DFT results

formula, system, functional, remark, result
otherwise bare Ge(001)-(2×1), "reaction AsH2* → AsH* + H* (decomposition of an adsorbed fragment; the group's H moves to a surface Ge atom that is three or more bonds from its site, and its As atom bonds to a surface Ge atom that is two bonds from its site) at the two atoms of one dimer (Ge-AsH2 and Ge-H), surface cell area 2.56 nm²", HSE06-D3(BJ)//r2SCAN+rVV10, not checked against measurements, "reaction energy (to the product, at the best site found) -0.20 eV"
SiBrCH3* → CH3* + SiBr* on the Si-terminated HfSi(210) surface (b < c < a), -, optB88-vdW//rev-vdW-DF2, not checked against measurements, reaction energy (each species adsorbed separately) 0.79 eV
the reaction SiCl2F2* → SiCl2F* + F* on Si/Ti-terminated Ti5Si3(0001), -, RPBE//rev-vdW-DF2, not checked against measurements; the program warned about an electronic state, reaction energy (each species adsorbed separately) -1.34 eV
rearrangement of Hf(NH3)Cl2* into Hf(HCl)(NH2)Cl* on the Hf/N termination of HfN(100), -, RPBE//rev-vdW-DF2, this method puts whole depositions too far uphill, reaction energy (each species adsorbed separately) 1.56 eV